Calculated properties

With HSE06, we obtain for In₂Rb₂As₂O(010) (space group C2/m) (t_film = 4.3 Å) an average distance from each atom to its closest neighbor of 2.434 angstrom, an extent of the slab's atomic coordinates along the surface normal of 3.932 angstrom and a minimum interatomic distance of 2.058 angstrom.

Calculations on a (110) slab of InCu₂Zr (around 9 angstroms thick, outermost copper swapped out for gold) with PBEsol yield an average distance from each atom to its closest neighbor of 2.724 angstrom, a z_max − z_min of the atomic positions of 7.716 angstrom and a nearest-neighbor distance between a substituted site and the rest of the film of 2.771 angstrom.

Calculations on an isolated sheet of YAsS₄ (space group P-1) (2-layer slab) with HSE06+D3 yield an average distance from each atom to its closest neighbor of 2.247 angstrom, a z_max − z_min of the atomic positions of 12.37 angstrom and an average interlayer spacing of 7.075 angstrom.

Calculations on SnPt₂(100) (space group I4/mmm) (t_film = 9.8 Å) with r2SCAN yield an average distance from each atom to its closest neighbor of 2.641 angstrom, an extent of the slab's atomic coordinates along the surface normal of 8.544 angstrom and a minimum interatomic distance of 2.570 angstrom.

Calculations on Ir₃B₂(010) (space group Fdd2) (t_film = 6.0 Å) with r2SCAN yield an average distance from each atom to its closest neighbor of 2.067 angstrom, an extent of the slab's atomic coordinates along the surface normal of 4.902 angstrom and a minimum interatomic distance of 2.056 angstrom.

With PBEsol, we obtain for AuBa₂Se(010) (space group Pmmn) (t_film = 13.1 Å) an average distance from each atom to its closest neighbor of 3.203 angstrom, an extent of the slab's atomic coordinates along the surface normal of 9.825 angstrom and a minimum interatomic distance of 3.156 angstrom.

Calculations on a (101) slab of copper sulphate (CuSO₄) (space group P-42c) (t_film = 11.8 Å) with PBEsol yield an average distance from each atom to its closest neighbor of 1.563 angstrom, an extent of the slab's atomic coordinates along the surface normal of 10.12 angstrom and a minimum interatomic distance of 1.429 angstrom.

Calculations on Al₃TiZr₂(10-10) (space group P6₃/mmc) (t_film = 4.7 Å) with r2SCAN yield an average distance from each atom to its closest neighbor of 2.738 angstrom, an extent of the slab's atomic coordinates along the surface normal of 3.291 angstrom and a minimum interatomic distance of 2.627 angstrom.

Calculations on a (001) slab of PtIr (around 8 angstroms thick, outermost iridium swapped out for nickel) with PBEsol yield an average distance from each atom to its closest neighbor of 2.588 angstrom, a z_max − z_min of the atomic positions of 5.590 angstrom and a nearest-neighbor distance between a substituted site and the rest of the film of 2.558 angstrom.

Calculations on Ta₂HfC₂(010) (space group Immm) (t_film = 6.5 Å) with r2SCAN yield an average distance from each atom to its closest neighbor of 2.153 angstrom, an extent of the slab's atomic coordinates along the surface normal of 4.630 angstrom and a minimum interatomic distance of 2.053 angstrom.

Calculations on the (100) surface of CrIr2Rh (space group Ama2) (8.5 Å film) with r2SCAN yield an average distance from each atom to its closest neighbor of 2.621 angstrom, an extent of the slab's atomic coordinates along the surface normal of 6.470 angstrom and a minimum interatomic distance of 2.594 angstrom.

Calculations on CoZrGe(100) (space group P4/nmm) (t_film = 7.6 Å) with r2SCAN yield an average distance from each atom to its closest neighbor of 2.436 angstrom, an extent of the slab's atomic coordinates along the surface normal of 6.108 angstrom and a minimum interatomic distance of 2.333 angstrom.

With HSE06, we obtain for SrN₆(010) (space group Fddd) (t_film = 11.5 Å) an average distance from each atom to its closest neighbor of 1.374 angstrom, an extent of the slab's atomic coordinates along the surface normal of 10.00 angstrom and a minimum interatomic distance of 1.154 angstrom.

Calculations on a (100) film of W5Mo4 (about 9 Å thick, with Co for the outermost W) with PBEsol yield an average distance from each atom to its closest neighbor of 2.544 angstrom, a z_max − z_min of the atomic positions of 7.428 angstrom and a nearest-neighbor distance between a substituted site and the rest of the film of 2.434 angstrom.

With r2SCAN, we obtain for NbTaCN(11-20) (space group P3m1) (t_film = 6.0 Å) an average distance from each atom to its closest neighbor of 2.101 angstrom, an extent of the slab's atomic coordinates along the surface normal of 4.278 angstrom and a minimum interatomic distance of 2.008 angstrom.

With rVV10, we obtain for an isolated sheet of diindium tritelluride (In₂Te₃) (space group P1) (layer count 1) an average distance from each atom to its closest neighbor of 2.854 angstrom, a z_max − z_min of the atomic positions of 7.343 angstrom, a cell length a of 4.390 angstrom and a b of 4.404 angstrom.

With r2SCAN, we obtain for an isolated sheet of ordered W₀.₅Mo₀.₅TeS₀.₅Se₀.₅ an average distance from each atom to its closest neighbor of 2.531 angstrom, a z_max − z_min of the atomic positions of 3.807 angstrom, a cell length a of 3.400 angstrom, a b of 5.848 angstrom, an average distance from S to its 3 nearest neighbors of 2.412 angstrom and an average distance from Te to its 3 nearest neighbors of 2.729 angstrom.

With r2SCAN, we obtain for the (10-11) surface of Au2Sn3 (space group R-3c) (5.9 Å film) an average distance from each atom to its closest neighbor of 2.769 angstrom, an extent of the slab's atomic coordinates along the surface normal of 3.739 angstrom and a minimum interatomic distance of 2.736 angstrom.

Calculations on an isolated sheet of SbBO₃ (space group P-1) (2-layer slab) with rVV10 yield an average distance from each atom to its closest neighbor of 1.514 angstrom, a z_max − z_min of the atomic positions of 10.10 angstrom and an average interlayer spacing of 6.203 angstrom.

With r²SCAN+rVV10, we obtain for a sheet of WMoO6 (space group Pm) (1 layer) an average distance from each atom to its closest neighbor of 1.776 angstrom, a z_max − z_min of the atomic positions of 6.335 angstrom, a cell length a of 3.704 angstrom and a b of 3.811 angstrom.

With PBEsol, we obtain for RhMnP(001) (space group Pnma) (t_film = 7.0 Å) an average distance from each atom to its closest neighbor of 2.323 angstrom, an extent of the slab's atomic coordinates along the surface normal of 5.548 angstrom and a minimum interatomic distance of 2.244 angstrom.

Calculations on VW₂Ta₂C₅(110) (space group I4/mmm) (t_film = 4.4 Å) with r2SCAN yield an average distance from each atom to its closest neighbor of 2.098 angstrom, an extent of the slab's atomic coordinates along the surface normal of 2.277 angstrom and a minimum interatomic distance of 2.067 angstrom.

Calculations on a (0001) film of Mn3Fe (about 12 Å thick ({0001} on the underlying hexagonal axes), with Ni for the outermost Fe) with PBEsol yield an average distance from each atom to its closest neighbor of 2.334 angstrom, a z_max − z_min of the atomic positions of 9.824 angstrom and a nearest-neighbor distance between a substituted site and the rest of the film of 2.415 angstrom.

Calculations on the (10-10) surface of Ta2W9Mo (space group P-3m1) (11.6 Å film) with r2SCAN yield an average distance from each atom to its closest neighbor of 2.657 angstrom, an extent of the slab's atomic coordinates along the surface normal of 10.25 angstrom and a minimum interatomic distance of 2.535 angstrom.

With r2SCAN, we obtain for Rh₂TaHf₃(110) (space group P4/mmm) (t_film = 9.2 Å) an average distance from each atom to its closest neighbor of 2.742 angstrom, an extent of the slab's atomic coordinates along the surface normal of 7.107 angstrom and a minimum interatomic distance of 2.631 angstrom.

With r2SCAN, we obtain for Mo₂Ti(10-10) (space group P-3m1) (t_film = 7.6 Å) an average distance from each atom to its closest neighbor of 2.505 angstrom, an extent of the slab's atomic coordinates along the surface normal of 5.936 angstrom and a minimum interatomic distance of 2.426 angstrom.

Calculations on GaKPo₂(101) (space group I4/mcm) (t_film = 8.2 Å) with HSE06 yield an average distance from each atom to its closest neighbor of 2.887 angstrom, an extent of the slab's atomic coordinates along the surface normal of 6.946 angstrom and a minimum interatomic distance of 2.555 angstrom.

Calculations on a sheet of LiTlCl4 (space group C2/m) (3 layers) with HSE06+D3 yield an average distance from each atom to its closest neighbor of 2.493 angstrom, a z_max − z_min of the atomic positions of 14.96 angstrom and an average interlayer spacing of 6.005 angstrom.

Calculations on a sheet of ZrMoTe4 (space group Cm) (2 layers) with r²SCAN+rVV10 yield an average distance from each atom to its closest neighbor of 2.778 angstrom, a z_max − z_min of the atomic positions of 10.80 angstrom and an average interlayer spacing of 6.956 angstrom.

Calculations on BiCuS₂(100) (space group Fdd2) (t_film = 9.5 Å) with PBEsol yield an average distance from each atom to its closest neighbor of 2.351 angstrom, an extent of the slab's atomic coordinates along the surface normal of 8.273 angstrom and a minimum interatomic distance of 2.232 angstrom.

With r2SCAN, we obtain for Mo₂TaSi₆(100) (space group C2/m) (t_film = 11.8 Å) an average distance from each atom to its closest neighbor of 2.514 angstrom, an extent of the slab's atomic coordinates along the surface normal of 11.40 angstrom and a minimum interatomic distance of 2.313 angstrom.

With r²SCAN+D3(BJ), we obtain for an isolated sheet of Re₂Mo₃S₇Te₃ (space group Cm) (2-layer slab) an average distance from each atom to its closest neighbor of 2.437 angstrom, a z_max − z_min of the atomic positions of 10.28 angstrom and an average interlayer spacing of 6.599 angstrom.